Calculated properties

Task: estimate the PBE+D3(BJ) result for a neutral Se vacancy (site 3 of 3) in WMoSSe3 (P3m1) (24-atom cell).
Answer: average outward relaxation of the first-neighbor shell around the defect -0.065 Å and max. displacement of host atoms 0.079 Å